Computed values

rhombohedral InB4N5 (R3m) was studied in SevenNet-0 (machine-learned potential) (remark: doubtful: it relaxed to a cell whose proportions differ from the given one's by over 8%; without LO-TO splitting), where its highest optical phonon frequency at Γ equals 1251 1/cm.